Computed values

Q: What does DD-PBE0 on HSE06 geometries give for Pd on a lattice site in Si (spin-1/2 defect with charge +1 in a roughly C_3v configuration)?
A: The net spin on all the Pd atoms is 0.17 electrons and the net spin on all the Si atoms is 0.83 electrons.